Calculated properties

Task: estimate the r2SCAN result for C at the Σ13 (510) symmetric tilt grain boundary about [001] in fcc Cu (A = 0.98 nm² per solute) (remark: only its sign was checked against measurements).
Answer: change in Griffith work of interfacial separation per solute atom (Rice-Wang, negative if embrittling), solute at the energetically preferred site on either fracture surface -0.12 eV and change in work of separation per area, solute in the most favourable surface site on either side of the fracture -0.02 J/m^2

Q: What does PBEsol give for sigma-9 (221)[1-10] symmetric tilt grain boundary in bcc Mo containing B (A = 0.89 nm² per solute) (remark: only its sign in r2SCAN was checked against measurements)?
A: The change in Griffith work of interfacial separation per solute atom (Rice-Wang, negative if embrittling), solute at the energetically preferred site on either fracture surface is 0.66 eV.

Task: estimate the RPBE result for Sn at the (10-12)[1-210] symmetric tilt grain boundary in hcp Ru (one solute atom per 0.69 nm²) (remark: only its sign in r2SCAN was checked against measurements).
Answer: effect of solute on work of separation, per solute atom, Rice-Wang (positive = cohesion-enhancing, negative = embrittling), without solute rearrangement to other surface sites -0.87 eV